First-principles data

## monoclinic AgNO2 (#5)
r2SCAN+rVV10 results
avg. Bader charge (Ag): 0.71 e
avg. Bader charge (N): 0.48 e
avg. Bader charge (O): -0.59 e

## NiGa2CrO6 (C2/c)
r2SCAN+U results
avg. Bader charge (Ni): 1.37 e
avg. Bader charge (Ga): 1.94 e
avg. Bader charge (Cr): 2.10 e
avg. Bader charge (O): -1.22 e